| Compound | Space group | Functional | Result |
|---|---|---|---|
| Fe7Cu | Fm-3m | rVV10 | net moment 2.2 μB/atom |
| Co3As | No. 223 | DFT (LDA) | theoretical band gap 0.0 eV |